crystal	symmetry	method	result
orthorhombic strontium copper selenide SrCu2Se6	#58	r2SCAN+rVV10	width of the hyperbolic range of photon energy 0.53 eV; chroma C* 5; lightness L* 58; redness a* 5; yellowness b* -1; least plasma energy over polarisations 0.66 eV
tetragonal niobium nitride Nb4N5	#87	r2SCAN meta-GGA	width of the hyperbolic range of photon energy 0.70 eV; chroma C* 20; lightness L* 82; redness a* -1; yellowness b* 20; least plasma energy over polarisations 2.90 eV
hexagonal scandium aluminum oxide Sc4AlO3	#194	r2SCAN meta-GGA	width of the hyperbolic range of photon energy 0.00 eV; chroma C* 13; lightness L* 84; redness a* -1; yellowness b* 13; least plasma energy over polarisations 2.72 eV
orthorhombic Ca2GeSi	#38	r2SCAN meta-GGA	width of the hyperbolic range of photon energy 0.03 eV; chroma C* 6; lightness L* 70; redness a* -5; yellowness b* -4; least plasma energy over polarisations 1.98 eV
NbAs	I41md	r2SCAN meta-GGA	width of the hyperbolic range of photon energy 0.00 eV; chroma C* 3; lightness L* 75; redness a* 2; yellowness b* 2; share of sunlight that a flat surface absorbs 49 %
tetragonal VNbNdBaO6	#113	r2SCAN meta-GGA	width of the hyperbolic range of photon energy 0.38 eV; chroma C* 2; lightness L* 41; redness a* 2; yellowness b* -1; least plasma energy over polarisations 0.12 eV
MgRuSn4	I4/mcm	r2SCAN meta-GGA	width of the hyperbolic range of photon energy 0.07 eV; chroma C* 3; lightness L* 81; redness a* 0.00; yellowness b* 3; least plasma energy over polarisations 1.75 eV
rock-salt protactinium carbide	-	r2SCAN+rVV10	width of the hyperbolic range of photon energy 0.00 eV; chroma C* 1; lightness L* 67; redness a* 1; yellowness b* 1; least plasma energy over polarisations 5.76 eV
trigonal titanium tantalum sulfide TiTa3S8	#164	r2SCAN meta-GGA	width of the hyperbolic range of photon energy 0.31 eV; chroma C* 19; lightness L* 70; redness a* -5; yellowness b* 18; least plasma energy over polarisations 1.53 eV
tetragonal vanadium selenide V2Se	#129	r2SCAN+rVV10	width of the hyperbolic range of photon energy 0.00 eV; chroma C* 1; lightness L* 74; redness a* -1; yellowness b* -1; least plasma energy over polarisations 0.58 eV
cubic intermetallic MnRuAl2	#225	r2SCAN meta-GGA	width of the hyperbolic range of photon energy 0.00 eV; chroma C* 6; lightness L* 72; redness a* -2; yellowness b* 5; least plasma energy over polarisations 4.73 eV
tetragonal intermetallic SrAl4	#139	r2SCAN meta-GGA	width of the hyperbolic range of photon energy 0.28 eV; chroma C* 5; lightness L* 82; redness a* 1; yellowness b* -5; least plasma energy over polarisations 2.46 eV
orthorhombic lithium tin germanide Li3SnGe2	#63	r2SCAN meta-GGA	width of the hyperbolic range of photon energy 1.57 eV; chroma C* 2; lightness L* 81; redness a* 0.00; yellowness b* -2; least plasma energy over polarisations 3.30 eV
tetragonal intermetallic Tb2Au2Sn	#127	r2SCAN meta-GGA	width of the hyperbolic range of photon energy 0.00 eV; chroma C* 5; lightness L* 82; redness a* 0.00; yellowness b* 5; least plasma energy over polarisations 3.16 eV
tetragonal intermetallic MgCu2HgSn2	#115	r2SCAN meta-GGA	width of the hyperbolic range of photon energy 0.00 eV; chroma C* 4; lightness L* 88; redness a* -3; yellowness b* 3; least plasma energy over polarisations 6.23 eV
Ti4CO3	Pm-3m	r2SCAN meta-GGA	width of the hyperbolic range of photon energy 0.00 eV; chroma C* 9; lightness L* 86; redness a* 7; yellowness b* 5; least plasma energy over polarisations 4.57 eV